{"formula": "Ni2CuAl2", "sg": "P3m1", "xc": "r²SCAN", "density of states within about 0.2 eV of the Fermi level [states/eV per atom]": 0.499}
{"formula": "PdSnSe3", "sg": "P21/m, #11", "case": "two-dimensional (2D) nanosheet, 2 layers", "xc": "v2-sregTM", "remark": "doubtful: the k-mesh, or the interpolation on it, may be too coarse", "density of states within about 0.2 eV of the Fermi level [states/eV per atom]": 0.399}
{"formula": "SrAg2GaS4(100) surface", "sg": "I-42m, #121", "case": "6.7 Å film", "xc": "GGA-PBEsol", "density of states within about 0.2 eV of the Fermi level [states/eV per atom]": 0.619}
{"formula": "tetrataenite (FeNi)", "case": "(110) surface plane, 8.7 Å film", "xc": "GGA-PBEsol", "density of states within about 0.2 eV of the Fermi level [states/eV per atom]": 0.879, "spin polarisation near the Fermi level [%]": -58.29, "largest spin moment on one atom [μB]": 2.902}
{"formula": "Sr2AuAl", "sg": "R3m", "case": "(11-20) surface, 6.7 Å film", "xc": "GGA-PBEsol", "density of states within about 0.2 eV of the Fermi level [states/eV per atom]": 0.867}
{"formula": "TiCoNiZn", "sg": "I-4m2", "xc": "HSE", "density of states within about 0.2 eV of the Fermi level [states/eV per atom]": 0.295, "mean Fermi velocity [10⁵ m/s]": 5.806}
{"formula": "ZrTiSi4", "sg": "P-1", "case": "(010) surface, 10.0 Å film", "xc": "OFR2", "density of states within about 0.2 eV of the Fermi level [states/eV per atom]": 0.507}
{"formula": "VWMo2Si8(010) surface", "sg": "Cmm2, #35", "case": "11.7 Å film", "xc": "r²SCAN", "density of states within about 0.2 eV of the Fermi level [states/eV per atom]": 0.480}
{"formula": "SrMg2AuGa", "sg": "I4mm, #107", "xc": "HSEsol", "density of states within about 0.2 eV of the Fermi level [states/eV per atom]": 0.557}
{"formula": "Ge3Te4", "case": "(001) slab, about 12 Å thick, with S for the outermost Te", "xc": "OFR2", "remark": "doubtful", "density of states within about 0.2 eV of the Fermi level [states/eV per atom]": 0.355}
{"formula": "Mg5Rh6Bi(010) surface", "sg": "Cmmm, #65", "case": "13.2 Å film", "xc": "r²SCAN+SOC", "density of states within about 0.2 eV of the Fermi level [states/eV per atom]": 0.423}
{"formula": "BaPdGe2(10-10) surface", "sg": "R-3m, #166", "case": "12.4 Å film", "xc": "HSE12s", "density of states within about 0.2 eV of the Fermi level [states/eV per atom]": 0.237}
{"formula": "CoPt2", "sg": "I4/mmm, #139", "xc": "HSE", "density of states within about 0.2 eV of the Fermi level [states/eV per atom]": 0.330, "spin polarisation near the Fermi level [%]": -11.18, "largest spin moment on one atom [μB]": 2.404}
{"formula": "Ba4Rh2AuZn(11-20) surface", "sg": "P-6m2, #187", "case": "11.3 Å film", "xc": "r²SCAN", "density of states within about 0.2 eV of the Fermi level [states/eV per atom]": 0.625}
{"formula": "YbRu2Si2", "case": "(100) film, about 8 Å thick, with Co for the outermost Ru", "xc": "GGA-PBEsol", "remark": "doubtful", "density of states within about 0.2 eV of the Fermi level [states/eV per atom]": 2.060}
{"formula": "Pb2CGe", "sg": "R3m, #160", "xc": "PBEsol+D3(BJ)", "density of states within about 0.2 eV of the Fermi level [states/eV per atom]": 0.246, "mean Fermi velocity [10⁵ m/s]": 5.602}